First-principles data

MgHf<sub>2</sub>RhPt<sub>2</sub>Sb<sub>3</sub> (P3m1, #156) by r²SCAN with the gap of HSE06, with independent particles → film's extinction coefficient k at 365 nm 2.29, film's refractive index n at 365 nm 3.83
NiPt<sub>3</sub>O<sub>4</sub> (Cmmm, #65) by r²SCAN+U, with independent particles → film's extinction coefficient k at 365 nm 1.21, film's refractive index n at 365 nm 2.93
AgSi<sub>2</sub>As<sub>3</sub> (Cc, #9) by r²SCAN with the gap of HSE06, with independent particles → film's extinction coefficient k at 365 nm 1.86, film's refractive index n at 365 nm 3.78
Mo3AlGe4Si (C2) by r²SCAN, with independent particles → film's extinction coefficient k at 365 nm 2.50, film's refractive index n at 365 nm 3.95
Y<sub>2</sub>AlGe<sub>2</sub> (Immm, #71) by r²SCAN, with independent particles → film's extinction coefficient k at 365 nm 2.62, film's refractive index n at 365 nm 2.74
Hf2Pt2InAs (I-42d) by r²SCAN with the gap of HSE06, with independent particles → film's extinction coefficient k at 365 nm 2.62, film's refractive index n at 365 nm 3.71
ErScZr<sub>2</sub>Ru<sub>4</sub> (P4mm, #99) by r²SCAN, with independent particles → film's extinction coefficient k at 365 nm 2.54, film's refractive index n at 365 nm 3.73
NdCuO<sub>3</sub> (R-3c, #167) by r²SCAN+U with the gap of HSE06, with independent particles → film's extinction coefficient k at 365 nm 2.28, film's refractive index n at 365 nm 1.94
Bi<sub>2</sub>SeS<sub>2</sub> (Pnma, #62) by r²SCAN with the gap of HSE06, with independent particles → film's extinction coefficient k at 365 nm 2.28, film's refractive index n at 365 nm 4.30
ScTa<sub>3</sub>O<sub>6</sub> (R-3, #148) by r²SCAN, with independent particles → film's extinction coefficient k at 365 nm 1.16, film's refractive index n at 365 nm 2.00
SrGa<sub>2</sub>As<sub>2</sub> (P6<sub>3</sub>/mmc, #194) by r²SCAN with the gap of HSE06, with independent particles → film's extinction coefficient k at 365 nm 2.17, film's refractive index n at 365 nm 4.34
Re<sub>4</sub>Os<sub>2</sub>Ir (P2<sub>1</sub>/m, #11) by r²SCAN, with independent particles → film's extinction coefficient k at 365 nm 3.97
HgCdAs<sub>2</sub>P<sub>2</sub> (Pc, #7) by r²SCAN+rVV10 with the gap of HSE06, with independent particles → film's extinction coefficient k at 365 nm 1.72, film's refractive index n at 365 nm 3.46
NbGaSi (Cmcm, #63) by r²SCAN+D4, with independent particles → film's extinction coefficient k at 365 nm 2.91, film's refractive index n at 365 nm 3.96
Li<sub>2</sub>CdSi (F-43m, #216) by r²SCAN+rVV10 with the gap of HSE06, with independent particles → film's extinction coefficient k at 365 nm 3.67, film's refractive index n at 365 nm 3.75
W<sub>3</sub>RuP<sub>4</sub> (Pm, #6) by r²SCAN, with independent particles → film's extinction coefficient k at 365 nm 2.20, film's refractive index n at 365 nm 3.05
MgNiPd<sub>2</sub>O<sub>6</sub> (Cmmm, #65) by r²SCAN+U with the gap of HSE06, with independent particles → film's extinction coefficient k at 365 nm 1.65, film's refractive index n at 365 nm 3.45
TaPtGa (F-43m) by r²SCAN with the gap of HSE06, with independent particles → film's extinction coefficient k at 365 nm 4.16, film's refractive index n at 365 nm 4.09
DyBiSbAsSe<sub>6</sub> (P2<sub>1</sub>/m, #11) by r²SCAN with the gap of HSE06, with independent particles → film's extinction coefficient k at 365 nm 2.60, film's refractive index n at 365 nm 3.72
Ge<sub>3</sub>TeSe<sub>2</sub> (Pnma, #62) by r²SCAN+rVV10 with the gap of HSE06, with independent particles → film's extinction coefficient k at 365 nm 2.35, film's refractive index n at 365 nm 3.82
SmCuO<sub>3</sub> (Pnma, #62) by r²SCAN+U with the gap of HSE06, with independent particles → film's extinction coefficient k at 365 nm 1.33, film's refractive index n at 365 nm 2.40
La<sub>8</sub>Ge<sub>10</sub>Si<sub>8</sub>O<sub>13</sub> (P-3m1, #164) by r²SCAN with the gap of HSE06, with independent particles → film's extinction coefficient k at 365 nm 1.31, film's refractive index n at 365 nm 3.60
Ta<sub>2</sub>WSi<sub>6</sub> (C222, #21) by r²SCAN, with independent particles → film's extinction coefficient k at 365 nm 2.60, film's refractive index n at 365 nm 3.99
C1b MgAgAs by r²SCAN, with independent particles → film's extinction coefficient k at 365 nm 2.73, film's refractive index n at 365 nm 3.99
Y<sub>3</sub>O (R-3c, #167) by r²SCAN, with independent particles → film's extinction coefficient k at 365 nm 1.86, film's refractive index n at 365 nm 1.82
CuPtO2 (Pmna) by r²SCAN+U with the gap of HSE06, with independent particles → film's extinction coefficient k at 365 nm 1.21, film's refractive index n at 365 nm 2.73
CuPd3O4 (Pnnm) by r²SCAN+U with the gap of HSE06, with independent particles → film's extinction coefficient k at 365 nm 1.27, film's refractive index n at 365 nm 3.28
Lu<sub>5</sub>In<sub>5</sub>Te<sub>8</sub>Se<sub>2</sub> (R-3m, #166) by r²SCAN with the gap of HSE06, with independent particles → film's extinction coefficient k at 365 nm 2.26, film's refractive index n at 365 nm 4.14
Ta2W3Si10 (C2/m) by r²SCAN, with independent particles → film's extinction coefficient k at 365 nm 2.28, film's refractive index n at 365 nm 4.11
Sc<sub>4</sub>Hf<sub>2</sub>Tc<sub>3</sub>Al<sub>3</sub> (P-3m1, #164) by r²SCAN, with independent particles → film's extinction coefficient k at 365 nm 3.10, film's refractive index n at 365 nm 3.38
clinosafflorite (cobalt diarsenide) by r²SCAN with the gap of HSE06, with independent particles → film's extinction coefficient k at 365 nm 3.63, film's refractive index n at 365 nm 4.10
La<sub>5</sub>Sn<sub>2</sub>O<sub>12</sub> (C2/m, #12) by r²SCAN, with independent particles → film's extinction coefficient k at 365 nm 0.00, film's refractive index n at 365 nm 2.04